First-principles data

[optB88-vdW] Mg6IrZn (I4/mmm), Pt_Ir defect, Pt doping level: 20%: electronic density of states near the Fermi level (within about 0.4 eV) = 0.315 states/eV per atom
[r2SCAN+D3(BJ)-ATM] Nb3Ru7Ir2 (P-4m2), neutral Ru vacancy (site 1 of 4), 48-atom cell: electronic density of states near the Fermi level (within about 0.4 eV) = 0.934 states/eV per atom
[MS-B86bl] V2GaC (P63/mmc), Ir_Ga defect, Ir doping level: 25%: electronic density of states near the Fermi level (within about 0.4 eV) = 0.544 states/eV per atom
[HSE06 hybrid DFT] Sr5Ga2Bi (I4/mcm): enthalpy of formation = -0.55 eV per atom
[DFT-LDA] NbAu2(001) slab (Cmcm), 12.0 Å thick layer (remark: doubtful: it includes the strain energy of another functional's geometry): γ_surf = 1.57 J/m2
[DFT (PBEsol)] LiSeAsS(010) slab (Cm), 10.6 Å thick layer: ionization energy = 5.18 eV
[DFT (PBEsol)] CsLaTe2 (P63/mmc), Vac_Te^{0} defect, 32 atoms/cell (remark: doubtful: the moment doesn't fit the electron count, so bands are partly filled on this k-mesh): cell spin magnetic moment = 1.333 μB, maximum local spin moment = 0.103 μB
[r2SCAN meta-GGA] YHBrI, Vac_H^{0} defect in a sheet, 36 atoms/cell: calculated largest gap near E_F = 2.138 eV, calculated occupied-unoccupied gap = 0.951 eV
[r2SCAN+rVV10] Ba2VO4 (P21/c): maximum local spin moment = 0.724 μB
[PET-OMAD-S (machine-learned potential)] Ba8Cu5AuZn2 (Fmm2) (remark: doubtful: it relaxed to a cell whose proportions differ from the given one's by over 8%): Hill-averaged shear modulus G_H = 9.51 GPa, VRH-averaged elastic modulus E = 24.90 GPa, ω_max(Γ) of the simulation cell = 153.0 1/cm, Poisson's ratio (Voigt–Reuss–Hill average) = 0.309, polycrystalline longitudinal elastic wave velocity v_l = 2.429 km s⁻¹, polycrystalline shear wave velocity = 1.276 km s⁻¹
[r2SCAN meta-GGA] Ag5Zn2Ga4 (P-1), Vac_Ag^{0} defect (site 3 of 3), 33 atoms/cell: electronic density of states near the Fermi level (within about 0.4 eV) = 0.267 states/eV per atom
[SevenNet-l3i5 (machine-learned potential)] Mn2Fe2Co (R3m), (11-20) surface, 3.6 Å film: γ_surf = 2.10 J/m2
[HSE03] SbAsTe3 (C2/m), sheet, 1 layer: calculated electronic band gap = 0.64 eV
[r2SCAN+SOC] W3MoGe4Si4 (P4mm), Vac_Ge^{0} defect (next to 1 Mo, 5 Si and 4 W), 48-atom host supercell, chemical potentials taken from the elemental phases (remark: doubtful: it includes the strain energy of another functional's geometry): formation energy = 1.63 eV
[GAM] NiZrGeAs(100) slab (P4/nmm), 7.4 Å thick layer (remark: doubtful: it includes the strain energy of another functional's geometry): γ_surf = 1.36 J/m2
[HSE06 hybrid DFT] KScSeTe (R3m), (11-20) surface, 6.1 Å film: calculated min. direct gap = 1.929 eV